Calculations on Ti4Hg2InC3 (space group #156) with r²SCAN yield a net magnetic moment μ of 0.00 μ_B/atom. Calculations on a (01-12) slab of TiNi3Zn4 (space group #166) (spin polarization neglected) with GGA-PBEsol yield a work function of 4.53 eV. With r²SCAN, we obtain for He at an interstitial site in Sc3V6C8 (space group #148) a binding energy of an extra helium atom to the host lattice of -1.69 eV, a ΔV_rel(He_i) of 5.9 Å³ and a change in total cell magnetisation on addition of one helium atom of 0.00 μ_B. Calculations on NiTi2Te4 (space group #13) with r²SCAN yield a bulk elastic modulus of 50 GPa.